Calculated properties

With EV93, we obtain for the (010) surface of Ni2B (Pnma) (9.6 Å film) a work function of 4.24 eV.
Calculations on SrCaAg(100) surface (I4mm) (9.5 Å film) with DFT-HSE06 yield a work function of 3.02 eV.
Calculations on the (101) surface of Zr5Ru4Cu (P4/mmm) (12.6 Å film) with DFT-HSE06 yield a work function of 3.59 eV.
With vdW-DF-C09, we obtain for ScPdP(001) surface (Pnma) (11.2 Å film) a work function of 2.95 eV.
Calculations on Pd2Au2AgCu2(001) surface (C2/m) (11.8 Å film) with BEEF-vdW yield a work function of 4.91 eV.
Calculations on ZrTa8Nb2(001) surface (C2/m) (7.1 Å film) with r2SCAN+D3(BJ)+SOC yield a work function of 3.83 eV.
With DFT-r2SCAN, we obtain for Zn2InSb2(11-20) surface (P-3m1) (6.5 Å film) a work function of 4.75 eV.
Calculations on a neutral vacant S site (site 3 of 3) in a sheet of Sn4TeS7 (36-atom cell) with SCAN+rVV10 (remark: doubtful) yield a work function of 5.09 eV.